BiInTa2O8 (P-1) by r²SCAN+rVV10 → calculated band gap 3.58 eV
tetragonal SrBiMn2O6(110) surface (#107) by r²SCAN → surface energy σ 1.03 J m-2
AcN (P63mc), donors: 5, acceptors: 5, bias: 0.97 by HSE06 with spin-orbit coupling, on the junction's k-mesh → calculated bandgap of the junction crystal including SOC 0.83 eV
tetragonal CuZn2GaTe4 (#121) by r²SCAN+rVV10 → bulk modulus B0 55 GPa
rhombohedral Hf3Co8Zn (#160) by r²SCAN → highest magnetic moment on any atom 1.53 Bohr magnetons, magnetization 0.69 T, magnitude of the spin polarisation of the Fermi-level density of states 55 %, energy advantage of parallel spin alignment over the best alternative arrangement 53 meV per magnetic atom
trigonal Nd3Ga5SiO14 (#143) by r²SCAN → volume per atom 12.4 Å³/atom
tetragonal Be2SnGeP4(001) surface (#82) by r²SCAN (remark: may be polar) → surface energy σ 1.15 J m-2
orthorhombic Y2GaTe (#63) by Boltzmann equation in r²SCAN → relative coherence contribution to the lattice thermal conductivity at 300 K (BTE, r2SCAN) 1.95 %, mean phonon Γ/ω at 300 K (r2SCAN BTE) 0.73 %